a-GaZnO (Ga:Zn = 2:1), H atom (neighbours Ga at 1.72 Å (which has 4 O), Ga at 1.73 Å (3 O); nearest O at 2.73 and 2.81 Å) at an O vacancy holding one H (charge -1; as H on metal; the missing O was bonded to 2 Ga and 1 Zn; nearest metals Ga at 1.8 Å, Ga at 1.9 Å, Ga at 3.1 Å, Ga at 3.1 Å and Zn at 3.3 Å); r2SCAN (remark: such values missed their lab check, which had only other elements; a learned potential made the glass; metals trap two of the electrons); quadrupole coupling C_Q of ²H 0.072 MHz; field-gradient asymmetry η 0.19
amorphous InGaZnO4 cooled from the melt at 270 K/ps, H atom (neighbours Ga at 1.51 Å (which has 3 O); nearest O at 2.24 and 2.64 Å) at an O vacancy with one H 4.0 Å away (charge -1; as H on metal; the missing O was bonded to 2 In and 1 Ga; the metals nearest to the vacant site are Zn at 1.7 Å, In at 2.0 Å, In at 2.5 Å, Zn at 3.0 Å and Ga at 3.5 Å); LAK on r2SCAN geometries (remark: such values missed their lab check, which had only other elements; a learned potential made the glass; it may ionize in a larger cell; metals trap two of the electrons, and in HSE06 such forms are almost never as stable as charge +1); quadrupole coupling C_Q of ²H 0.101 MHz; field-gradient asymmetry η 0.05
a-InZnO (In:Zn = 1:5), H atom (of a hydroxyl; nearest O at 0.982 and 1.91 Å; its O has Zn at 2.07 Å (which has 4 O), Zn at 2.10 Å (4 O), In at 2.20 Å (5 O)) at interstitial H (charge -1; as a hydroxyl; nearest metals Zn at 2.3 Å, Zn at 2.3 Å, Zn at 2.6 Å, In at 2.6 Å and In at 2.6 Å); HSE06 on r2SCAN geometries (remark: such values missed their lab check, which had only other elements; a learned potential made the glass; metals trap two of the electrons, and in HSE06 such forms are almost never as stable as charge +1); quadrupole coupling C_Q of ²H 0.245 MHz; field-gradient asymmetry η 0.03
a-InZnO (In:Zn = 5:1), H atom (neighbours In at 1.89 Å (which has 4 O), In at 2.12 Å (5 O); nearest O at 2.73 and 2.84 Å) at an O vacancy holding one H (charge +1; as H on metal; the missing O was bonded to 3 In and 1 Zn; nearest metals In at 2.1 Å, In at 2.2 Å, In at 2.6 Å, Zn at 3.3 Å and In at 3.4 Å); LAK on r2SCAN geometries (remark: such values missed their lab check, which had only other elements; a learned potential made the glass); quadrupole coupling C_Q of ²H 0.034 MHz; field-gradient asymmetry η 0.71
In2O3 with an amorphous structure, H atom (of a hydroxyl; nearest O at 0.988 and 1.75 Å; its O has In at 2.21 Å (which has 5 O), In at 2.30 Å (5 O), In at 2.37 Å (6 O)) at interstitial H (charge -1; as a hydroxyl; nearest metals In at 2.3 Å, In at 2.6 Å, In at 2.7 Å, In at 2.9 Å and In at 3.0 Å); HSE06 on r2SCAN geometries (remark: such values missed their lab check, which had only other elements; a learned potential made the glass; metals trap two of the electrons, and in HSE06 such forms are almost never as stable as charge +1; includes a lasting rearrangement of the glass); quadrupole coupling C_Q of ²H 0.220 MHz; field-gradient asymmetry η 0.07
amorphous In-Ga-Zn oxide (In:Ga:Zn = 5:1:3), H atom (neighbours Zn at 1.70 Å (which has 3 O), In at 1.89 Å (5 O); nearest O at 2.48 and 2.53 Å) at interstitial H (charge -1; as H on metal; nearest metals Zn at 1.7 Å, In at 1.9 Å, Zn at 2.5 Å, Ga at 2.9 Å and In at 3.2 Å); r2SCAN (remark: such values missed their lab check, which had only other elements; a learned potential made the glass; usually not the lowest form at this charge); quadrupole coupling C_Q of ²H 0.042 MHz; field-gradient asymmetry η 0.60
non-crystalline In–Ga–Zn oxide with [In]:[Ga]:[Zn] = 2:1:1, H atom (neighbours Ga at 1.64 Å (which has 4 O), In at 2.34 Å (2 O); nearest O at 2.60 and 2.64 Å) at an O vacancy with one H 3.7 Å away (charge -1; as H on metal; the missing O was bonded to 1 In, 1 Ga and 1 Zn; the metals nearest to the vacant site are In at 2.2 Å, In at 2.6 Å, Ga at 3.3 Å, Zn at 3.6 Å and Ga at 3.8 Å); LAK on r2SCAN geometries (remark: such values missed their lab check, which had only other elements; a learned potential made the glass; it may ionize in a larger cell; metals trap two of the electrons, and in HSE06 such forms are almost never as stable as charge +1; includes a lasting rearrangement of the glass); quadrupole coupling C_Q of ²H 0.062 MHz; field-gradient asymmetry η 0.13
non-crystalline In–Ga–Zn oxide with [In]:[Ga]:[Zn] = 3:1:1, H atom (of a hydroxyl; nearest O at 0.992 and 1.64 Å; its O has Zn at 2.00 Å (which has 4 O), In at 2.24 Å (5 O), In at 2.52 Å (5 O)) at an O vacancy holding two H (charge +2; as one H on metal and a hydroxyl; the missing O was bonded to 3 In and 1 Zn; nearest metals In at 2.1 Å, In at 2.2 Å, Zn at 2.7 Å, In at 2.7 Å and Zn at 2.9 Å); r2SCAN (remark: such values missed their lab check, which had only other elements; a learned potential made the glass); quadrupole coupling C_Q of ²H 0.209 MHz; field-gradient asymmetry η 0.01
a-InZnO (In:Zn = 1:2), H atom (of a hydroxyl; nearest O at 0.987 and 1.75 Å; its O has Zn at 1.99 Å (which has 4 O), Zn at 2.00 Å (4 O), Zn at 2.15 Å (4 O)) at interstitial H (charge +1; as a hydroxyl; nearest metals Zn at 2.3 Å, Zn at 2.5 Å, Zn at 2.5 Å, In at 2.6 Å and Zn at 2.7 Å); r2SCAN (remark: such values missed their lab check, which had only other elements; a learned potential made the glass); quadrupole coupling C_Q of ²H 0.225 MHz; field-gradient asymmetry η 0.04
amorphous Ga-Zn oxide (Ga:Zn = 5:1), H atom (neighbours Ga at 1.60 Å (which has 4 O); nearest O at 2.42 and 2.57 Å; H at 1.53 Å) at two interstitial H from a split H2 (charge 0; as one H on metal and a hydroxyl; the metals nearest to either H are Ga at 1.6 Å, Ga at 2.4 Å, Ga at 2.5 Å, Zn at 2.8 Å and Ga at 3.0 Å); r2SCAN (remark: such values missed their lab check, which had only other elements; a learned potential made the glass); quadrupole coupling C_Q of ²H 0.066 MHz; field-gradient asymmetry η 0.14
a-InGaO (In:Ga = 2:1), H atom (neighbours In at 1.79 Å (which has 4 O), In at 2.27 Å (6 O); nearest O at 2.51 and 2.53 Å) at interstitial H (charge -1; as H on metal; nearest metals In at 1.8 Å, In at 2.3 Å, Ga at 2.5 Å, In at 3.2 Å and Ga at 3.5 Å); LAK on r2SCAN geometries (remark: such values missed their lab check, which had only other elements; a learned potential made the glass; usually not the lowest form at this charge); quadrupole coupling C_Q of ²H 0.048 MHz; field-gradient asymmetry η 0.33
a-InZnO (In:Zn = 1:3), H atom (neighbours Zn at 1.62 Å (which has 3 O), Zn at 1.93 Å (4 O), In at 2.22 Å (5 O); nearest O at 2.37 and 2.77 Å) at interstitial H (charge -1; as H on metal; nearest metals Zn at 1.6 Å, Zn at 1.9 Å, In at 2.2 Å, Zn at 3.0 Å and Zn at 3.1 Å); r2SCAN (remark: such values missed their lab check, which had only other elements; a learned potential made the glass; usually not the lowest form at this charge); quadrupole coupling C_Q of ²H 0.058 MHz; field-gradient asymmetry η 0.44
amorphous In-Ga-Zn oxide (In:Ga:Zn = 1:2:1), H atom (of a hydroxyl; nearest O at 0.968 and 2.55 Å; its O has In at 2.26 Å (which has 6 O), Zn at 2.34 Å (5 O), Zn at 2.42 Å (5 O), In at 2.64 Å (6 O)) at interstitial H (charge -1; as a hydroxyl; nearest metals In at 2.5 Å, Zn at 2.6 Å, In at 2.7 Å, In at 2.7 Å and Zn at 2.8 Å); r2SCAN (remark: such values missed their lab check, which had only other elements; a learned potential made the glass; it may ionize in a larger cell; metals trap two of the electrons, and in HSE06 such forms are almost never as stable as charge +1; includes a lasting rearrangement of the glass); quadrupole coupling C_Q of ²H 0.295 MHz; field-gradient asymmetry η 0.04
a-GaZnO (Ga:Zn = 1:5), H atom (neighbours Ga at 1.60 Å (which has 3 O), Zn at 1.93 Å (3 O); nearest O at 2.77 and 2.82 Å) at an O vacancy holding one H (charge +1; as H on metal; the missing O was bonded to 1 Ga and 3 Zn; nearest metals Ga at 1.8 Å, Zn at 2.0 Å, Zn at 2.5 Å, Zn at 2.7 Å and Ga at 3.2 Å); HSE06 on r2SCAN geometries (remark: such values missed their lab check, which had only other elements; a learned potential made the glass); quadrupole coupling C_Q of ²H 0.069 MHz; field-gradient asymmetry η 0.22
a-InZnO (In:Zn = 2:1), H atom (neighbours Zn at 1.64 Å (which has 4 O); nearest O at 2.69 and 2.83 Å) at interstitial H (charge -1; as H on metal; nearest metals Zn at 1.6 Å, Zn at 2.4 Å, In at 2.7 Å, In at 3.3 Å and In at 3.4 Å); LAK on r2SCAN geometries (remark: such values missed their lab check, which had only other elements; a learned potential made the glass; usually not the lowest form at this charge); quadrupole coupling C_Q of ²H 0.055 MHz; field-gradient asymmetry η 0.15
a-GaZnO (Ga:Zn = 1:1), H atom (neighbours Ga at 1.71 Å (which has 3 O), Ga at 1.80 Å (3 O); nearest O at 2.77 and 2.83 Å) at an O vacancy holding two H (charge +2; as one H on metal and a hydroxyl; the missing O was bonded to 2 Ga and 1 Zn; nearest metals Ga at 1.9 Å, Ga at 1.9 Å, Ga at 3.5 Å, Zn at 3.8 Å and Ga at 3.8 Å); LAK on r2SCAN geometries (remark: such values missed their lab check, which had only other elements; a learned potential made the glass; includes a lasting rearrangement of the glass); quadrupole coupling C_Q of ²H 0.068 MHz; field-gradient asymmetry η 0.26
non-crystalline In–Ga–Zn oxide with [In]:[Ga]:[Zn] = 3:1:2, H atom (neighbours Zn at 1.62 Å (which has 3 O), In at 2.07 Å (6 O); nearest O at 2.42 and 2.54 Å) at an O vacancy holding two H (charge 0; as two H on metals; the missing O was bonded to 1 In and 2 Zn; nearest metals Zn at 2.0 Å, In at 2.0 Å, Zn at 2.3 Å, In at 3.2 Å and Ga at 3.5 Å); LAK on r2SCAN geometries (remark: such values missed their lab check, which had only other elements; a learned potential made the glass); quadrupole coupling C_Q of ²H 0.055 MHz; field-gradient asymmetry η 0.46
non-crystalline In–Ga–Zn oxide with [In]:[Ga]:[Zn] = 2:3:1, H atom (of a hydroxyl; nearest O at 0.989 and 1.82 Å; its O has Ga at 2.10 Å (which has 6 O), In at 2.29 Å (6 O), Zn at 2.32 Å (5 O)) at interstitial H (charge +1; as a hydroxyl; nearest metals Ga at 2.5 Å, Zn at 2.6 Å, Zn at 2.8 Å, In at 2.9 Å and In at 2.9 Å); HSE06 on r2SCAN geometries (remark: such values missed their lab check, which had only other elements; a learned potential made the glass); quadrupole coupling C_Q of ²H 0.225 MHz; field-gradient asymmetry η 0.05
non-crystalline In–Ga–Zn oxide with [In]:[Ga]:[Zn] = 1:1:2, H atom (neighbours Ga at 1.66 Å (which has 4 O), In at 1.87 Å (5 O); nearest O at 2.34 and 2.43 Å) at interstitial H (charge -1; as H on metal; nearest metals Ga at 1.7 Å, In at 1.9 Å, Zn at 2.8 Å, Zn at 2.9 Å and Zn at 3.2 Å); LAK on r2SCAN geometries (remark: such values missed their lab check, which had only other elements; a learned potential made the glass; usually not the lowest form at this charge); quadrupole coupling C_Q of ²H 0.094 MHz; field-gradient asymmetry η 0.05
non-crystalline In–Ga–Zn oxide with [In]:[Ga]:[Zn] = 3:2:1, H atom (neighbours Ga at 1.66 Å (which has 4 O), Zn at 1.83 Å (3 O), In at 2.30 Å (5 O); nearest O at 2.43 and 2.46 Å) at an O vacancy holding one H (charge -1; as H on metal; the missing O was bonded to 2 In, 1 Ga and 1 Zn; nearest metals Zn at 1.8 Å, Ga at 2.0 Å, In at 2.2 Å, In at 2.6 Å and In at 3.3 Å); LAK on r2SCAN geometries (remark: such values missed their lab check, which had only other elements; a learned potential made the glass; it may ionize in a larger cell; metals trap two of the electrons, and in HSE06 such forms are almost never as stable as charge +1; includes a lasting rearrangement of the glass); quadrupole coupling C_Q of ²H 0.068 MHz; field-gradient asymmetry η 0.46
amorphous In-Ga-Zn oxide (In:Ga:Zn = 1:3:2), H atom (of a hydroxyl; nearest O at 0.971 and 2.59 Å; its O has Zn at 2.04 Å (which has 4 O), Ga at 2.13 Å (6 O), In at 2.47 Å (5 O)) at interstitial H (charge -1; as a hydroxyl; nearest metals Zn at 2.4 Å, Ga at 2.4 Å, In at 2.7 Å, Zn at 2.8 Å and Zn at 2.8 Å); HSE06 on r2SCAN geometries (remark: such values missed their lab check, which had only other elements; a learned potential made the glass; metals trap two of the electrons, and in HSE06 such forms are almost never as stable as charge +1); quadrupole coupling C_Q of ²H 0.292 MHz; field-gradient asymmetry η 0.04
non-crystalline In–Ga–Zn oxide with [In]:[Ga]:[Zn] = 2:1:2, H atom (of a hydroxyl; nearest O at 1.025 and 1.49 Å; its O has Ga at 1.99 Å (which has 4 O), In at 2.25 Å (5 O), In at 2.30 Å (6 O)) at interstitial H (charge -1; as a hydroxyl; nearest metals In at 2.6 Å, In at 2.7 Å, Ga at 2.7 Å, In at 2.8 Å and In at 3.0 Å); LAK on r2SCAN geometries (remark: such values missed their lab check, which had only other elements; a learned potential made the glass; it may ionize in a larger cell; metals trap two of the electrons, and in HSE06 such forms are almost never as stable as charge +1; includes a lasting rearrangement of the glass); quadrupole coupling C_Q of ²H 0.137 MHz; field-gradient asymmetry η 0.13
non-crystalline In–Ga–Zn oxide with [In]:[Ga]:[Zn] = 1:1:4, H atom (neighbours Zn at 1.65 Å (which has 3 O), Zn at 1.89 Å (4 O); nearest O at 2.49 and 2.59 Å) at an O vacancy with one H 2.1 Å away (charge -1; as H on metal; the missing O was bonded to 1 Ga and 2 Zn; the metals nearest to the vacant site are Ga at 1.5 Å, Zn at 1.6 Å, Zn at 1.9 Å, Ga at 3.3 Å and Zn at 3.4 Å); HSE06 on r2SCAN geometries (remark: such values missed their lab check, which had only other elements; a learned potential made the glass; it may ionize in a larger cell; metals trap two of the electrons, and in HSE06 such forms are almost never as stable as charge +1); quadrupole coupling C_Q of ²H 0.043 MHz; field-gradient asymmetry η 0.60